r²SCAN+rVV10 gives Pb adatom on free-standing 1L 1H-WS2 with one top-face S atom exchanged for O (TS for passing through the sheet) a shortest Pb–W interatomic distance of 2.46 Å and a sheet deformation energy of 9.00 eV.